| crystal | symmetry | method | result |
|---|---|---|---|
| orthorhombic AuCs | #63 | r2SCAN shifted to the HSE06 gap with spin–orbit coupling | onset of direct absorption at 10 per μm 1.58 eV; direct absorption at 589 nm 26 per μm |
| triclinic C32H30Si2 | #2 | r2SCAN+rVV10 shifted to the HSE06 gap | onset of direct absorption at 10 per μm 1.66 eV |
| monoclinic VZnRbCl6 | #5 | r2SCAN+U+rVV10 shifted to the HSE06 gap | onset of direct absorption at 10 per μm 5.47 eV |
| Na4Cr3VSe8 | R-3m | r2SCAN shifted to the HSE06 gap | onset of direct absorption at 10 per μm 1.73 eV |
| orthorhombic AuRb2Br | #63 | r2SCAN+rVV10 shifted to the HSE06 gap | onset of direct absorption at 10 per μm 2.02 eV; direct absorption at 589 nm 10 per μm |
| triclinic FeNa4O4 | #2 | r2SCAN shifted to the HSE06 gap | onset of direct absorption at 10 per μm 2.88 eV |
| monoclinic Sc2C3N6 | #12 | r2SCAN shifted to the HSE06 gap | onset of direct absorption at 10 per μm 4.34 eV |
| orthorhombic Na2S5 | #32 | r2SCAN shifted to the HSE06 gap | onset of direct absorption at 10 per μm 3.48 eV |